DFT results

(10-10)-oriented PdBi surface (P6_3/mmc), 11.1 Å film | GGA-PBEsol (remark: doubtful) | electronic density of states near the Fermi level (within about 0.2 eV) 0.651 states/eV per atom